First-principles data

- TaCoSi (space group P-42m): TASK reflectance at 589 nm 46.65 %, refractive index at 589 nm 4.663, extinction coefficient at 589 nm 1.702, extinction coefficient at 193 nm 2.758
- In6GaAlN8 (space group P3m1), (0001) plane strained biaxially by +1.2%: DFT-r2SCAN hole mass (harmonic mean over directions) 0.227 m_e, energy relative to the unstrained cell 3.597 meV/atom, mean in-plane stress, positive in tension 3.477 GPa
- C10H12Br2CuN4O2 (space group P-1), under 1 GPa: DFT (LDA) net moment 0.03 μB/atom
- UCuSb2 (space group P4/nmm): BEEF-vdW energy of formation -0.30 eV/atom
- Hg2SO4 (mercurous sulfate) (space group P2/c): r2SCAN+D3(BJ) shortest distance from S to its first shell of neighbours 1.457 Å, longest distance from S to its first shell of neighbours 1.508 Å
- Mo4SSe3Te4 (space group Cm): r2SCAN+rVV10 shortest distance from Te to its first shell of neighbours 2.707 Å, longest distance from Te to its first shell of neighbours 2.736 Å
- WFeRu6 (space group P4/mmm): MACE-MPA-0 (machine-learned potential) (remark: not the ground state) volume 14.1 Å³/atom
- HgZnSeTe (space group P1), P1 configuration, 58% heteroatomic pairs: DFT-HSE06 calculated band gap 0.88 eV
- Y5ScSb6 (space group C2/m), (001) plane strained biaxially by -0.75%: DFT-PBEsol density of states within about 0.4 eV of the Fermi level 0.177 states/eV per atom, energy relative to the unstrained cell 0.868 meV/atom, mean in-plane stress, positive in tension -0.687 GPa
- CuS2TaO7 (space group Cmcm): GW (G₀W₀@PBE) onset of strong absorption (10 per μm) 5.503 eV, reflectance at 589 nm 11.16 %, refractive index at 589 nm 2.003, extinction coefficient at 589 nm 0.000, refractive index at 193 nm 2.546, extinction coefficient at 193 nm 0.257
- BaAu2Al2 (space group P4/nmm), under 1 GPa: PET-MAD-S 1.6 (machine-learned potential) volume 22.4 Å³/atom
- In2B3N3P2 (space group R3m): vdW-DF-C09 density of states within about 0.2 eV of the Fermi level 0.158 states/eV per atom